Within PBEsol, tetragonal LaFeCN [P4/nmm] is found to have a N(E) within ~0.4 eV of E$_F$ of 0.433 states/eV per atom.